When Cs2PbTa2O7 (space group Imm2) is calculated with r2SCAN meta-GGA, the ΔE(VB1–VB2) is 0.01 eV. We ran r2SCAN meta-GGA on RbTlZnF6 (space group P312) and found that its nearest-neighbour Zn–F distance is 2.04 Å, its nearest-neighbour Tl–F distance is 2.18 Å and its nearest-neighbour Rb–F distance is 2.83 Å.